Computed values

compound, space group, functional, formation energy per atom [eV/atom]
trigonal Ga2AlPAs2, #156, r2SCAN+D3(BJ)-ATM, -0.52